First-principles data

## CaAg2GeSi in I4mm, neutral Si-on-Ge antisite, 25-atom cell, from the pure elements
PBEsol results
formation energy E_f: 0.00 eV

## CaCoCuGe2 in I-4m2, neutral Ge-on-Co antisite, 25-atom cell, from the pure elements
BEEF-vdW results
remark: doubtful: it includes the strain energy of another functional's geometry
formation energy E_f: 0.71 eV

## VCr2Mn in F-43m, No. 216, neutral vacant Cr site (Va_Cr) (next to 4 Cr and 4 V), 32 atoms per supercell, pure elements as reference
PBEsol results
formation energy E_f: 2.14 eV

## HfPd9Bi2 in P4/mmm, neutral Pd vacancy (site 4 of 4), 24-atom cell, from the pure elements
optPBE-vdW results
remark: doubtful: it includes the strain energy of another functional's geometry
formation energy E_f: 1.27 eV

## IrRh2NiAl4 in R-3m, No. 166, neutral Ni on the Ir site (Ni_Ir), 32 atoms per supercell, pure elements as reference
r²SCAN results
formation energy E_f: 0.88 eV

## BaPt4In6 in P-6m2, neutral In vacancy (11-fold site), 33-atom cell, from the pure elements
HSE06 results
remark: doubtful: it includes the strain energy of another functional's geometry
formation energy E_f: 2.02 eV

## InGa4AlSb6 in P2, neutral In interstitial, 24-atom cell, from the pure elements
WC results
remark: doubtful: it includes the strain energy of another functional's geometry
formation energy E_f: 1.51 eV

## InGa2Al3P6 in P3m1, No. 156, neutral Ga on the P site (Ga_P) (next to 4 Ga), 48 atoms per supercell, pure elements as reference
OFR2 results
remark: doubtful: it includes the strain energy of another functional's geometry
formation energy E_f: 2.21 eV

## MoPt9Cu2 in P4/mmm, neutral Pt vacancy (site 3 of 4), 48-atom cell, from the pure elements
r2SCAN+D3(BJ) results
formation energy E_f: 1.74 eV

## Mg2GeO4 in Fddd, No. 70, neutral vacant Ge site (Va_Ge), 28 atoms per supercell, pure elements as reference
SevenNet-0 (machine-learned potential) results
formation energy E_f: 10.15 eV

## Pb2Sn2S3Te in P-1, neutral S vacancy (next to 2 Pb and 4 Sn), 32-atom cell, from the pure elements
SCAN results
remark: doubtful: it includes the strain energy of another functional's geometry
formation energy E_f: 1.88 eV

## SrIr2In9 in P6/mmm, No. 191, neutral In on the Ir site (In_Ir), 36 atoms per supercell, pure elements as reference
PBEsol results
formation energy E_f: 1.97 eV

## Be2Zn3SSe4 in I-4m2, No. 119, neutral Se interstitial (Se_i), 50 atoms per supercell, pure elements as reference
PBEsol results
formation energy E_f: 1.94 eV

## ZrRu2Si2 in I4/mmm, No. 139, neutral vacant Ru site (Va_Ru), 25 atoms per supercell, pure elements as reference
r2SCAN+D3(BJ)-ATM results
remark: doubtful: it includes the strain energy of another functional's geometry
formation energy E_f: 2.35 eV

## TaW3S5Se3 in Pm, neutral W vacancy (next to 2 S and 4 Se), 24-atom cell, from the pure elements
rVV10 results
formation energy E_f: 3.40 eV

## W3Mo3Ru7 in R3m, No. 160, neutral vacant Ru site (Va_Ru) (next to 3 Mo, 5 Ru and 4 W), 52 atoms per supercell, pure elements as reference
optPBE-vdW results
remark: doubtful: it includes the strain energy of another functional's geometry
formation energy E_f: 0.31 eV

## Cd3Zn4S7 in Cm, neutral S interstitial, 28-atom cell, from the pure elements
OFR2 results
remark: doubtful: it includes the strain energy of another functional's geometry
formation energy E_f: 1.37 eV

## Hf2Ti2SSe7 in P3m1, neutral Ti-on-Hf antisite (next to 3 S and 3 Se), 36-atom cell, from the pure elements
r2SCAN+rVV10 results
remark: doubtful: it includes the strain energy of another functional's geometry
formation energy E_f: 0.87 eV

## HfZr2Ti2N5 in Immm, No. 71, neutral Ti on the Zr site (Ti_Zr), 50 atoms per supercell, pure elements as reference
MS-PBEl results
remark: doubtful: it includes the strain energy of another functional's geometry
formation energy E_f: 0.09 eV

## Zr2AgIn in I4/mmm, No. 139, neutral vacant Ag site (Va_Ag), 32 atoms per supercell, pure elements as reference
r²SCAN results
formation energy E_f: 1.74 eV

## Ga6Al2N5As3 in P1, No. 1, neutral vacant Al site (Va_Al) (next to 2 N), 32 atoms per supercell, pure elements as reference
SOGGA results
remark: doubtful: it includes the strain energy of another functional's geometry
formation energy E_f: 1.93 eV

## ZrNiGe2 in P4/nmm, No. 129, neutral Zr on the Ni site (Zr_Ni), 32 atoms per supercell, pure elements as reference
PET-OMat-S (machine-learned potential) results
formation energy E_f: 1.13 eV

## Sc4Pt2AgCu in R-3m, No. 166, neutral Sc on the Pt site (Sc_Pt), 32 atoms per supercell, pure elements as reference
MACE-MPA-0 (machine-learned potential) results
formation energy E_f: 3.23 eV

## HfAgZn in I4mm, No. 107, neutral interstitial H atom (H_i), 27 atoms per supercell, pure elements as reference
PET-OMat-S (machine-learned potential) results
formation energy E_f: -0.29 eV

## AlSbSe4 in C2/m, No. 12, neutral vacant Se site (Va_Se) (next to 2 Al and 1 Sb), 36 atoms per supercell, pure elements as reference
LDA results
remark: doubtful: it includes the strain energy of another functional's geometry
formation energy E_f: 0.04 eV

## Hf2Cr3Mn in R-3m, No. 166, neutral vacant Hf site (Va_Hf), 24 atoms per supercell, pure elements as reference
MACE-MPA-0 (machine-learned potential) results
formation energy E_f: 4.16 eV

## CaRuCoSi2 in I-4m2, No. 119, neutral vacant Ca site (Va_Ca), 25 atoms per supercell, pure elements as reference
SevenNet-0 (machine-learned potential) results
formation energy E_f: 3.30 eV

## Sc6NbO12 in R-3, No. 148, neutral interstitial H atom (H_i), 38 atoms per supercell, pure elements as reference
r²SCAN results
formation energy E_f: -2.28 eV

## Hf2WIrO8 in Cmm2, No. 35, neutral vacant Hf site (Va_Hf) (site 1 of 2), 24 atoms per supercell, pure elements as reference
HSE06 results
remark: doubtful: it includes the strain energy of another functional's geometry
formation energy E_f: 9.95 eV

## TiNb2Zn6 in P6/mmm, No. 191, neutral interstitial H atom (H_i), 27 atoms per supercell, pure elements as reference
PBEsol results
formation energy E_f: -0.08 eV

## WCr7 in R-3m, No. 166, neutral interstitial H atom (H_i), supercell of 32 atoms, under chromium-rich conditions
PBEsol results
remark: doubtful: the cells may be in different spin or electronic states, so their differences needn't come from the stated change
formation energy E_f: 0.31 eV

## SrCaTe4 in P4/nbm, No. 125, neutral vacant Ca site (Va_Ca), 24 atoms per supercell, pure elements as reference
AM05 results
remark: doubtful: it includes the strain energy of another functional's geometry
formation energy E_f: 3.86 eV